With DFT-PBEsol, we obtain for an ultrathin sheet of FeBr2 a WF of 5.06 eV.